crystal, symmetry, functional, ρ [g/cc], ΔE vs. competing phases [meV per atom], E_coh [eV atom⁻¹], density of states at the Fermi energy [per eV per atom]
Gd3Pd2In3, No. 189, r2SCAN, 8.93, 37, 4.20, 0.61